formula; symmetry; system; functional; remark; result
BaSrCa₄P₂Bi₂; I4mm, no. 107; -; AK13; doubtful; m_h* (harmonic average over directions) 1.420 m₀
BaLa₂Ir; R3̄m, no. 166; biaxial ε_∥ = -0.5%, (0001) plane; TM; -; theoretical E_gap 0.00 eV